Simulation summary

| crystal | system | method | H–S distance (bond to the surface, before recoil) [Å] | pre-kick Bader charge of the kicked H [e] | mean Bader charge on the bonded S neighbors before the kick [e] |
|---|---|---|---|---|---|
| monolayer of MoS2, then modified (added H: 1.4 per nm²) | recoil ejection of H from the surface, kick along the outward normal to the H atom, which has 1 H-S bond to the surface and is outermost, 1.40 nm² cell at 0 K | DFT-r2SCAN | 1.40 | 0.02 | -0.40 |